Task: estimate the r²SCAN result for the (110) surface of Tl2Ru2O7 (space group Fd-3m).
Answer: surface energy 0.98 J/m²

Q: What does the study of adsorption in HSE06 (starting from r²SCAN's structures) give for the (110) surface of In2GeTe (space group I-42d)?
A: The adsorption energy of H by HSE06 is 0.18 eV.

Q: What does r²SCAN give for Tb2Pd3Al9 (space group Cmcm) (remark: 4f moments left out)?
A: The net magnetic moment is 0.00 μB per atom.

Task: estimate the r²SCAN result for He_i in Cu2HgO4 (space group I41/a).
Answer: binding energy of one added He atom -1.83 eV, volume that one added He atom takes up 7.7 Å³ and change of the cell's net moment with one He atom added 0.00 μB

Task: estimate the r²SCAN result for Sm2Mn2O7 (space group Fd-3m).
Answer: density 6.84 g/cm³ and energy above competing phases -20 meV/atom

Q: What does r²SCAN+rVV10 give for an Au3Ga(NO2)4(NO3)16(001) slab (space group P-1) (remark: may be polar)?
A: The surface energy is 0.32 J/m².

Q: What does r²SCAN give for Bi2PdO4 (space group P4/ncc)?
A: The density is 8.77 g/cm³, the energy above competing phases is -16 meV/atom and the cohesive energy is 3.94 eV/atom.
Experiment gives Bi2PdO4 (P4/ncc) a density of 8.9 g/cm³ (tetragonal, Bi2CuO4 type, X-ray density, X-ray diffraction).

Task: estimate the HSE result for ordered Ga0.5Al0.5P (space group P-4m2).
Answer: complexity factor of the holes in HSE06 2.0, hole mass in HSE06, in the lightest direction 0.58 mₑ, hole mass in HSE06, in the heaviest direction 0.62 mₑ, least vertical distance from the holes' band to the next, near its edge, in HSE06 0.02 eV, assured complexity factor of the holes in HSE06 2.0 and assured density-of-states mass of the holes in HSE06 0.94 mₑ

Q: What does r²SCAN give for a tungsten aluminum boride MAB phase(170) slab?
A: The work function is 4.43 eV.

Q: What does r²SCAN give for Fe5Ni2 (space group I4/mmm)?
A: The density is 8.12 g/cm³, the energy above competing phases is 45 meV/atom, the cohesive energy is 4.69 eV/atom and the states at Fermi level is 1.10 per eV per atom.

Q: What does r²SCAN+rVV10 give for V6PtGa (space group Pm-3)?
A: The formation energy is -0.38 eV per atom.

Q: What does r²SCAN give for In5Ge (space group Cmmm)?
A: The volume is 25.5 Å³ per atom.

Q: What does evGW0 from r²SCAN give for Mg2ZnWO6 (space group R3)?
A: The least direct gap by evGW0 is 5.66 eV.

Task: estimate the r²SCAN result for Rb2NaZn2H5C4O14 (space group P21/c).
Answer: formation energy -1.56 eV per atom

Q: What does r²SCAN give for Zr5TaN6 (space group C2/m)?
A: The elongation of the equilibrium shape is 1, the flatness of the equilibrium shape is 1.001, the mean surface energy of the equilibrium shape is 1.50 J/m², the formation energy of a 5 nm particle is -1.618 eV per atom and the sphericity of the equilibrium shape is 0.81.

Task: estimate the r²SCAN result for ScRuAl (space group I4mm).
Answer: bulk modulus 136 GPa